{"compound": "Ir", "space_group": "Fm-3m", "system": "Cd on Ir's site", "method": "optB86b-vdW on r2SCAN geometries", "remark": "not checked against measurements", "dissolution energy of Cd, referenced to bulk Cd [eV]": 1.03}
{"compound": "Ru2Al3", "space_group": "I4/mmm", "system": "Na_Ru", "method": "RPBE on r2SCAN geometries", "remark": "not checked against measurements", "solution energy of Na relative to bulk Na and bulk Ru [eV]": 3.42}
{"compound": "TaB2 (tantalum diboride)", "space_group": "P6/mmm", "system": "Pt_i", "method": "r²SCAN", "remark": "not checked against measurements; the ideal crystal is unstable in this method; it pushes an atom of B off its site", "dissolution energy of Pt, referenced to bulk Pt [eV]": 6.47}
{"compound": "Ni2Si (dinickel silicide)", "space_group": "Pnma", "system": "S_i, energetically most favorable site, S supplied by H2S precursor, H2 given off", "method": "PBEsol on rescaled r2SCAN geometries", "remark": "not checked against measurements; the small cell strains the interstitial, raising its energy", "heat of solution without zero-point correction [eV]": 4.35, "heat of solution with the ZPE correction calculated in r2SCAN [eV]": 4.28}
{"compound": "TaC (tantalum monocarbide)", "space_group": "Fm-3m", "system": "Br trapped at a vacancy of C, Br neighboring 6 Ta and 12 C, vacancy creation included, reference states: Br2(g) for added Br, elemental carbon for removed C", "method": "r2SCAN+rVV10 on rescaled r2SCAN geometries", "remark": "not checked against measurements", "heat of solution without zero-point correction [eV]": 5.25, "heat of solution with the ZPE correction calculated in r2SCAN [eV]": 5.28}
{"compound": "extra Rh atom in borophosphosilicate glass with 3 B and 2 P per 14 Si", "system": "q = -1, midgap Fermi level, mean over the most stable site in each supercell", "method": "PBEsol on r2SCAN geometries", "remark": "not checked against measurements; the glass is a bond-switching model", "dissolution energy relative to bulk Rh [eV]": 4.07, "solution energy referenced to the isolated Rh atom [eV]": -2.61}
{"compound": "divanadium nitride", "space_group": "P-31m", "system": "Ag substituting for N, lowest-energy inequivalent site, rich limits bounded by the elemental phases or spontaneous vacancy formation, competing compounds not considered", "method": "r²SCAN", "remark": "not checked against measurements", "defect formation energy of dissolved Ag, V-rich chemical potentials, bulk Ag reference [eV]": 5.68, "defect formation energy of dissolved Ag, N-rich chemical potentials, bulk Ag reference [eV]": 8.97}
{"compound": "excess Pt atom in non-crystalline W39Si23N38", "system": "relaxed from the largest voids, site-averaged", "method": "RPBE on r2SCAN geometries", "remark": "not checked against measurements; a learned potential made the glass", "dissolution energy relative to bulk Pt [eV]": 0.20}
{"compound": "V2AlC (vanadium aluminium carbide)", "space_group": "P6_3/mmc", "system": "Rh_Al", "method": "optB86b-vdW on r2SCAN geometries", "remark": "not checked against measurements", "solution energy of Rh relative to bulk Rh and bulk Al [eV]": 0.16}
{"compound": "excess W atom in non-crystalline HfAl2O5", "system": "q = +4, midgap Fermi level, mean over the most stable site in each supercell", "method": "r2SCAN+rVV10 on r2SCAN geometries", "remark": "not checked against measurements; a learned potential made the glass", "dissolution energy relative to bulk W [eV]": 2.35, "solution energy referenced to the isolated W atom [eV]": -6.00}
{"compound": "W2C", "space_group": "P-31m", "system": "Au on W's site", "method": "r²SCAN", "remark": "not checked against measurements", "solution energy of Au relative to bulk Au and bulk W [eV]": 2.64}
{"compound": "RhAl", "space_group": "Pm-3m", "system": "Y on Rh's site, rich limits set by the pure elements or spontaneous vacancies, ignoring other compounds", "method": "optB86b-vdW on r2SCAN geometries", "remark": "not checked against measurements; may not be converged with the cell's size", "defect formation energy of dissolved Y, Rh-rich chemical potentials, bulk Y reference [eV]": 3.61, "defect formation energy of dissolved Y, Al-rich chemical potentials, bulk Y reference [eV]": 1.88}
{"compound": "Ta5N6", "space_group": "P6_3/mcm", "system": "Au_Ta, most stable of the symmetry-inequivalent sites", "method": "RPBE on r2SCAN geometries", "remark": "not checked against measurements", "solution energy of Au relative to bulk Au and bulk Ta [eV]": 5.16}
{"compound": "excess Mo atom in non-crystalline TeO2", "system": "q = +5, midgap Fermi level, mean over the most stable site in each supercell", "method": "r2SCAN+rVV10 on r2SCAN geometries", "remark": "not checked against measurements; a learned potential made the glass", "dissolution energy relative to bulk Mo [eV]": -0.89, "solution energy referenced to the isolated Mo atom [eV]": -6.88}
{"compound": "CoAl (cobalt monoaluminide)", "space_group": "Pm-3m", "system": "P trapped at a vacancy of Co, P neighboring 8 Al and 6 Co, vacancy creation included, reference states: P2(g) for added P, elemental cobalt for removed Co", "method": "r2SCAN+rVV10 on rescaled r2SCAN geometries", "remark": "not checked against measurements; run without spin, though r2SCAN would give the crystal moments", "heat of solution without zero-point correction [eV]": 1.55, "heat of solution with the ZPE correction calculated in r2SCAN [eV]": 1.57}
{"compound": "Ti5Si3", "space_group": "P63/mcm", "system": "interstitial Ge", "method": "optB86b-vdW on r2SCAN geometries", "remark": "not checked against measurements; it pushes an atom of Si off its site", "dissolution energy of Ge, referenced to bulk Ge [eV]": -0.31}